Calculated properties

the gas-phase protolysis BI2CH3 + HI → BI3 + CH4 was studied in CCSD(T)//ωB97X-D3(BJ), where its enthalpy of reaction at 298 K equals -43.3 kJ/mol. The point defect Fe$_{\mathrm{Al}}$ in InAl$_{3}$P$_{4}$ (space group P$\bar{4}$3m) (atomically ordered alloy) was studied in HSE06 (remark: less sure for a partly filled d or f shell; the host's gap may be too narrow; this method missed its lab check), where its ε(0/1−) − E$_{v}$ equals 0.95 eV and its E$_{c}$ − ε(0/1−) equals 1.45 eV. Within r2SCAN on HSE06 geometries, vanadium substituting for Al in wurtzite AlN (+1 charge state, S = 1/2, symmetry close to Cs) (remark: sensitive to the k-mesh) is found to have a total spin-up minus spin-down population of the Al atoms of 0.04 electrons, a total spin-up minus spin-down population of the N atoms of 0.01 electrons and a total spin-up minus spin-down population of the V atoms of 0.95 electrons. The point defect Ba$_{\mathrm{Si}}$ in zircon-type HfSiO$_{4}$ was studied in DD-RSH-CAM, where its ε(3+/1+) − E$_{v}$ equals 2.13 eV, its E$_{c}$ − ε(3+/1+) equals 6.77 eV, its ε(1+/0) − E$_{v}$ equals 2.80 eV, its E$_{c}$ − ε(1+/0) equals 6.10 eV, its ε(0/2−) − E$_{v}$ equals 4.19 eV and its E$_{c}$ − ε(0/2−) equals 4.70 eV. Within PBEsol on HSE06 geometries, the Sn$_{\mathrm{Hf}}$-Si$_{\mathrm{Hf}}$ complex in baddeleyite-type HfO$_{2}$ (charge -1, spin 1/2, about C1 symmetry, nucleus: O with 2 Hf at 2.04 to 2.06 Å and 1 Sn at 2.16 Å, 2.16 Å from the atom with the most spin) (remark: this charge is never the stable one) is found to have a ¹⁷O isotropic hyperfine coupling constant of -24.5 MHz, an anisotropic ¹⁷O hyperfine coupling constant b (A∥ = a + 2b) of -7.82 MHz, a C$_{Q}$(¹⁷O) of 1.06 MHz and a net unpaired spin inside the atomic Voronoi polyhedron of 0.054 electrons. An O atom (bonded to 2 In and 1 Zn; 3.63 Å from the defect) at interstitial H (charge -1; as a hydroxyl; nearest metals Zn at 2.5 Å, Zn at 2.7 Å, In at 2.7 Å, In at 3.0 Å and In at 3.0 Å) in amorphous In-Zn oxide (In:Zn = 2:1) was studied in LAK on r2SCAN geometries (remark: such values missed their lab check; a learned potential made the glass; the structure isn't a minimum in HSE06; it may ionize in a larger cell; metals trap two of the electrons, and in HSE06 such forms are almost never as stable as charge +1; includes a lasting rearrangement of the glass), where its ¹⁷O C_Q equals 4.49 MHz. Within r2SCAN, a Ga atom (with a share of the trapped electrons; neighbours O at 1.86, 1.87 and 2.03 Å; nearest metal Ga at 2.60 Å; 2.44 Å from the defect) at interstitial H (charge -1; as a hydroxyl; nearest metals Ga at 2.4 Å, Ga at 2.4 Å, Ga at 2.5 Å, In at 2.6 Å and Ga at 2.8 Å) in amorphous In-Ga-Zn oxide (In:Ga:Zn = 1:4:1) (remark: such values missed their lab check; a learned potential made the glass; metals trap two of the electrons, and in HSE06 such forms are almost never as stable as charge +1; includes a lasting rearrangement of the glass) is found to have a C_Q (e²qQ/h) of ⁷¹Ga of 27.5 MHz and a quadrupole asymmetry parameter η of 0.52. the reaction (CH3)2NNH2* → CH3N(CH2)NH2* + H* on Ru(0001) precovered with 0.6 cymene per nm² (1.59 nm² cell, cymene: p-cymene) was studied in optB88-vdW//rev-vdW-DF2 (remark: the same calculation in rev-vdW-DF2 missed its lab check on clean surfaces' barriers; the clean surface's cell may differ in width), where its transition-state energy relative to that on the clean surface, both referenced to the gas phase equals 0.29 eV. The W$_{\mathrm{Hf}}$-Al$_{\mathrm{Zr}}$ complex in HfZrO$_{4}$ (space group Pc) (polar orthorhombic phase, Hf and Zr in alternate (001) planes, charge -3, spin 1, about C1 symmetry, nucleus: O with 1 Al at 1.83 Å, 1 W at 2.09 Å and 1 Zr at 2.12 Å, 2.09 Å from the atom with the most spin) was studied in PBEsol on HSE06 geometries (remark: the sign means little, as η is near 1), where its C$_{Q}$(¹⁷O) equals 2.74 MHz. A Ga atom (bonded to 4 O; 3.29 Å from the defect) at interstitial H (charge -1; as H on metal; nearest metals Ga at 1.6 Å, Ga at 2.3 Å, Ga at 2.4 Å, Ga at 2.8 Å and Ga at 3.0 Å) in indium gallium oxide (amorphous, 1 In per 5 Ga) was studied in HSE06 on r2SCAN geometries (remark: such values missed their lab check; a learned potential made the glass; usually not the lowest form at this charge), where its C_Q (e²qQ/h) of ⁷¹Ga equals 25.7 MHz. Within PBEsol, AlN:Si with compensating cation vacancies, layered hexagonal with the layers fixed flat, cation-site fractions 6.25% Si and 2.08% vacant (lattice-matched in plane to wurtzite (0001), biaxially strained by -1%, one SQS supercell (Al$_{44}$Si$_{3}$N$_{48}$)) (remark: not checked against measurements) is found to have an energy relative to the wurtzite film of 442.4 meV per formula unit. Within a mean-field microkinetic model on optB88-vdW//rev-vdW-DF2 (worse than guessing on published processes), thermal ALD of IrSi on Si-terminated IrSi(011) (axes b < a < c) from IrH(PF3)4, then Si2Cl6, then H2 (doses: 10 Pa for 2 s then 100 Pa for 10 s then 100 Pa for 10 s, with 5 s purges) (remark: this model missed its lab check; growth from the precursor alone may be false; some by-products' volatility is assumed; saturation is unsure, as dense layers rebuild the surface; no growth of IrSi; that may be false, as this functional puts deposition too far uphill; not yet steady) is found to have a net Ir GPC at 400 °C of 0.050 atoms/nm² and a net Si GPC at 400 °C of 0.060 atoms/nm². Within LAK on r2SCAN geometries, an In atom (neighbours O at 2.06, 2.07, 2.11, 2.11 and 2.45 Å; nearest metal Zn at 3.19 Å; 5.25 Å from the defect) at an O vacancy holding one H (charge 0; as H on metal; the missing O was bonded to 3 In and 1 Zn; nearest metals In at 1.9 Å, In at 2.4 Å, Zn at 2.5 Å, In at 2.6 Å and Zn at 3.6 Å) in non-crystalline In–Ga–Zn oxide with [In]:[Ga]:[Zn] = 4:2:3 (remark: not checked against measurements; a learned potential made the glass; it may ionize in a larger cell; the isotropic part lacks core polarization; this form is never the stable one in HSE06) is found to have a ¹¹⁵In Fermi contact hyperfine coupling of 154 MHz, a smallest-magnitude principal value of the ¹¹⁵In hyperfine tensor of 151 MHz, a principal value of A(¹¹⁵In) with the second-largest magnitude of 152 MHz and an A$_{max}$(¹¹⁵In) (hyperfine principal value of largest magnitude) of 160 MHz. the aqueous oxidation of the Si-Si bond of Si(OH)-Si at a corner of a ten-atom cage cut from silicon and capped with H, as on a (111) face (a cluster model of silicon) by H2O2 with F⁻ (stepwise oxidation by 1 molar preassociated etchant with 3 added explicit waters) was studied in r2SCAN-D4/SMD//B3LYP-D4 (remark: this method missed its lab check), where its Gibbs free energy of the reactant complex relative to the separated reactants at 25 °C equals 5.0 kJ/mol, its ΔG(INT) vs. separated reactants (adduct, 25 °C) equals 45.8 kJ/mol, its Gibbs energy at 25 °C of the second activated complex (formation of Si–O, scission of Si–Si and O–O, transfer of hydrogen) taking the separated reactants as zero equals 37.0 kJ/mol and its ΔG of the product complex vs. separated reactants (25 °C) equals -481.3 kJ/mol. a single selenium atom on a pristine suspended single-layer 1H-WSe$_{2}$ membrane was studied in r2SCAN+rVV10 (remark: r2SCAN+rVV10 missed the one such barrier measured; bonds of the sheet break open; new bonds form within the sheet; the atom probably desorbs more easily than it passes; the top is a crossing of two spin states, not a saddle; changing places with one of the sheet's atoms may be far easier), where its barrier height for translocation through the sheet starting from where it lands equals 5.51 eV. An unsupported 0.55-nm-thick nanosheet with (0001) faces, made of Pd$_{2}$Si (space group P$\bar{6}$2m) (atomic layers: 3, termination: Pd/Si on both faces, cut 1.75 Å above the next Pd/Si layer, temperature: 300 K, transport direction: [1$\bar{1}$00]) was studied in RPBE on rescaled r2SCAN geometries (remark: not checked against measurements), where its ballistic conductance per unit width equals 5.50 G₀/nm, its specific ballistic conductance G$_{b}$/A equals 0.771 ×10¹⁵ S/m², its area-normalized ballistic conductance relative to bulk equals 2.18 and its conductivity ratio σ/σ$_{bulk}$ assuming equal, constant relaxation times equals 1.47. An O atom (neighbours In at 2.17 Å (which has 5 O), In at 2.19 Å (6 O), In at 2.26 Å (5 O), In at 2.28 Å (5 O)) in indium zinc oxide (amorphous, 5 In per 1 Zn) (pristine structure from quench run 1, 1 eV line broadening, absolute energy scale set by the measured peak of ZnO) was studied in r2SCAN with a full core hole (remark: such values missed their lab check; a learned potential made the glass), where its O K-edge XANES onset energy at σ = 0.25 Mb equals 531.34 eV, its O K-edge XAS centroid (528–548 eV) equals 538.15 eV, its 1st peak energy in O K-XANES (of 4 peaks) equals 532.8 eV, its O K-edge NEXAFS peak energy (2nd peak out of 4) equals 537.0 eV, its oxygen K-edge NEXAFS peak position (3rd peak out of 4) equals 539.7 eV and its E$_{peak}$ (O K-edge XAS, peak 4 of 4) equals 543.5 eV. Within RPBE, Bi_5/RuO$_{2}$(110) (clean surface) (lowest-energy geometry found, no chemical reaction with the support) (remark: the same calculation in r2SCAN+rVV10 missed its lab check; the slab's magnetism may be an artefact) is found to have a binding energy per atom relative to isolated adatoms (positive = bound) of 0.51 eV, a single-atom removal energy, referenced to an isolated adatom on the surface of 0.46 eV, an energy released per atom on forming the adsorbed cluster from free gas-phase atoms (positive if exothermic) of 2.22 eV and a reaction energy for dissociation into adsorbed fragments of 3 and 2 atoms of -0.01 eV. CH$_{3}$O on I/Mo(321) at an I precoverage of 6.3 atoms/nm² (cell cross-section 1.11 nm^2) was studied in rev-vdW-DF2, where its net adsorbate charge (Bader partitioning of the electron density) equals -0.58 e, its ΔΦ (after minus before adsorption) equals -0.19 eV and its highest harmonic wavenumber of the adsorbate equals 3016 cm-1. A Cl atom (bonded to Al, and to Ti of the surface; one of 2 alike) of intact adsorbed AlCl3 on clean (101) face of TiO$_{2}$ in the anatase structure (adsorbed at a surface density of 0.86 × 10¹⁴ per cm²) was studied in HSE06 ΔSCF on r2SCAN+rVV10 geometries (remark: not checked against measurements), where its Cl 2p3/2 XPS chemical shift referenced to the Cl atom bonded to Al in the free AlCl$_{3}$ molecule equals -1.90 eV. Within HSE06, the V$_{\mathrm{B}}$-S$_{\mathrm{N}}$ complex in BN (space group F$\bar{4}$3m) (charge +1, spin 1/2, about Cs symmetry, nucleus: B with 3 N at 1.53 to 1.55 Å and 1 S at 1.88 Å, 3.1 Å from the atom with the most spin, mean of 2 alike) (remark: may be spin-contaminated; in a test radical the isotropic part was over 25% off the all-electron value) is found to have a ¹¹B Fermi contact term A$_{iso}$ of 12.7 MHz and a b(¹¹B) (A∥ = a + 2b) of 4.46 MHz. The ligand transfer F* + SiCl(CH3)3 → Cl* + SiF(CH3)3, which hands Cl to a top Zr atom (originally bonded to 5 F and 3 O) on fluorinated monoclinic ZrO2(-111), with 18.0 F per nm² (1.33 nm² cell) was studied in transition-state theory on rev-vdW-DF2//r2SCAN+rVV10 (remark: r2SCAN+rVV10 missed its lab check on barriers; a lower path may exist; the products lie above the transition state; the starting site has a lower form; the surface is metastable, as it has a lower form), where its log10 of the pseudo-first-order rate constant in s⁻¹ per free site, from the gas at 1 Torr and 150 °C equals -7.8, its log10 of the pseudo-first-order rate constant in s⁻¹ per free site, from the gas at 1 Torr and 250 °C equals -6.3, its log10 of the pseudo-first-order rate constant in s⁻¹ per free site, from the gas at 1 Torr and 350 °C equals -5.3, its log10 of the surface reaction rate constant in s⁻¹ at 150 °C, from the adsorbed state equals -1.2, its log10 of the surface reaction rate constant in s⁻¹ at 250 °C, from the adsorbed state equals 1.2 and its log10 of the surface reaction rate constant in s⁻¹ at 350 °C, from the adsorbed state equals 2.8. Within r2SCAN, an O atom (bonded to 2 In and 3 Zn; 3.11 Å from the defect) at an O vacancy with one H 4.2 Å away (charge +1; as H on metal; the missing O was bonded to 3 In and 1 Zn; the metals nearest to the vacant site are In at 2.0 Å, In at 2.3 Å, In at 2.5 Å, Zn at 2.6 Å and Zn at 2.6 Å) in indium zinc oxide (amorphous, 1 In per 1 Zn) (remark: such values missed their lab check; a learned potential made the glass) is found to have a ¹⁷O C_Q of 0.70 MHz and a quadrupole asymmetry parameter η of 0.65. adsorbed CH$_{3}$C on Ni–Si-terminated NiSi(010) (lattice constants ordered b < a < c) was studied in RPBE//rev-vdW-DF2 (remark: the same calculation in rev-vdW-DF2 missed its lab check), where its E$_{form}$ using CH$_{4}$ gas and H$_{2}$ gas as references equals 2.07 eV. Sn-for-Ti substitution at one site 0.2 Å below the TiN(100) surface (off-site relaxation of Sn) was studied in rev-vdW-DF2 (remark: this method missed its lab check on pure metals), where its E$_{f}$(Sn_Ti) with μ_Sn from solid α-Sn and μ_Ti from solid Ti equals 3.39 eV and its E$_{seg}$ (vs. equivalent site 4.2 Å deep, negative when this site is preferred) equals -3.67 eV. Within optB88-vdW//rev-vdW-DF2, HN(CH$_{3}$)$_{2}$* on Al-terminated NiAl(100) (remark: the same calculation in rev-vdW-DF2 missed its lab check on binding energies) is found to have a ΔG of adsorption at 200 °C and a pressure of 10 Pa, harmonic adsorbate model of -0.13 eV, a ΔG of adsorption at 300 °C and a pressure of 10 Pa, harmonic adsorbate model of 0.12 eV and a ΔG of adsorption at 400 °C and a pressure of 10 Pa, harmonic adsorbate model of 0.37 eV. an Sn atom inserted into amorphous ZrO$_{2}$ (net charge +3, Fermi energy at midgap, cell average over ground-state sites) was studied in HSE06 on r2SCAN geometries (remark: not checked against measurements; a learned potential made the glass), where its solution energy relative to a free Sn atom equals -3.02 eV. Within rev-vdW-DF2, an ordered monolayer of the silanetriol C11H27NO3Si (O-H* + R-Si(OH)3 → O-Si(OH)2R* + H2O, R = 11-aminoundecyl) on 4H-SiC(0001) surface with 1 ML OH (one per outermost Si atom) (areal density 4.88 nm⁻², 2-molecule supercell) (remark: this kind of calculation missed its lab check; on the hexagonally stacked one of this polytype's two terraces; the silanes aren't cross-linked) is found to have a film thickness from the topmost atom of the uncoated substrate to the topmost atom of the monolayer, ignoring hydrogen of 15.7 Å. a near-interface Si vacancy at pseudomorphic Ge on Si(001) (2.1 Å from interface 1 into the Si, bonded to 4 Si atoms) was studied in TASK (remark: one site in one model; one charge is only metastable; the defect moves or rebonds away from this site; a nearby site is lower; a lower state of another sort isn't counted; the same calculation in HSE06 missed its lab check), where its E(0/-1) − E$_{V}$, with E$_{V}$ of Ge equals -0.87 eV. V_O near the a-Al$_{2}$O$_{3}$/a-SiO$_{2}$ interface (a-Al$_{2}$O$_{3}$ side of interface 2, d = 1.2 Å) was studied in HSE06 (remark: one site in one model; shallow levels aren't counted; a lower structure may be missing), where its stable charge state q at E$_{F}$ = E$_{V}$ (amorphous Al$_{2}$O$_{3}$) equals 2 e and its stable charge state at the CBM of amorphous Al$_{2}$O$_{3}$ equals -2 e. An O atom (bonded to 1 In and 2 Zn; to 1 In, 1 Ga and 2 Zn without the defect; 2.79 Å from the defect) at interstitial H (charge -1; as a hydroxyl; nearest metals Zn at 2.3 Å, Zn at 2.4 Å, Ga at 2.6 Å, Zn at 2.6 Å and In at 3.0 Å) in non-crystalline In–Ga–Zn oxide with [In]:[Ga]:[Zn] = 1:3:6 was studied in r2SCAN (remark: not checked against measurements; a learned potential made the glass; metals trap two of the electrons, and in HSE06 such forms are almost never as stable as charge +1; includes a lasting rearrangement of the glass; without the cell's charged background, about 0.2 eV higher per unit of positive charge; with the core hole its sign may differ), where its initial-state O 1s core-level binding energy shift relative to the O average in the defect-free film equals -0.93 eV and its change in the atom's initial-state O 1s binding energy on introducing the defect equals -0.52 eV. Within HSE06, near-interfacial oxygen vacancy in the HfO$_{2}$/Ge(001) system (0.2 Å into the amorphous HfO2 from interface 2, the lower (001) face of Ge against HfO2, at a site bonded to 2 Ge + 1 Hf) (remark: one site in one model) is found to have a net spin magnetic moment in charge state 0 of 0.00 Bohr magnetons and a d$_{min}$(Ge–Ge) across the vacancy, q = 0 of 2.61 Å.